DFT results

[mBEEF] Cd2SrO3 (space group P-3m1): atomic volume = 14.6 Å³/atom
[r2SCAN0+SOC] ordered In0.6Al0.4Sb0.4As0.6 (space group R3m, No. 160), [1-100] axis strained uniaxially by +2%: calculated minimum direct band gap = 0.833 eV, elastic strain energy = 3.200 meV atom⁻¹, stress along the uniaxial loading direction (positive for tension) = 1.824 GPa
[rSCAN] Sc2ZnSb (space group Amm2): D(E) averaged from about 0.2 eV below to about 0.2 eV above EF = 0.696 states/eV per atom, average band velocity magnitude at EF = 3.353 10⁵ m/s
[HSE06 hybrid DFT] Sc2S2Te (space group Immm, No. 71), +4.5% (100) biaxial strain, out-of-plane dimension fixed: calculated electronic band gap = 1.63 eV
[HSE06 hybrid DFT] MgLa4Ga (space group P4/mmm) (remark: doubtful: it includes the strain energy of another functional's geometry): formation energy = -0.24 eV atom⁻¹
[r2SCAN meta-GGA] sodium copper carbide NaCuC2 (space group P4/mmm, No. 123), under biaxial strain of -2% in the (110) plane (remark: without LO-TO splitting): highest-frequency Γ mode without LO–TO splitting = 2069 cm^-1
[r2SCAN meta-GGA] LiBa4B3N6 (space group Im-3m): atomic volume = 17.3 Å³/atom
[vdW-DF-C09] barium chromium fluoride BaCrF6 (space group R-3, No. 148): D(E) averaged from about 0.2 eV below to about 0.2 eV above EF = 1.002 states/eV per atom, degree of spin polarisation around EF = 100 %, maximum site-projected spin moment = 1.819 μB
[MACE-MPA-0 (machine-learned potential)] BeCdGeS3O (space group P1, No. 1), +2% (010) biaxial strain, out-of-plane dimension fixed: elastic strain energy = 6.303 meV atom⁻¹, ⟨σ∥⟩ (tension positive) = 2.502 GPa
[r2SCAN meta-GGA] Cu2ZnSnS2Te2 (space group Fmm2, No. 42), under an applied pressure of 4 GPa: unit-cell parameter a = 7.913 Å, b-axis lattice constant = 8.092 Å, c-axis lattice parameter = 11.33 Å, density = 5.772 g/cm³, average nearest-neighbor distance = 2.370 Å, shortest Zn–neighbor distance in the first coordination shell = 2.338 Å
[PET-OMAD-S (machine-learned potential)] ordered NbSe0.75S0.25 (space group P-6m2, No. 187): K0 = 153 GPa
[DFT (PBEsol)] Li2Pd3Zn intermetallic (space group P4/mmm, No. 123): formation energy = -0.47 eV atom⁻¹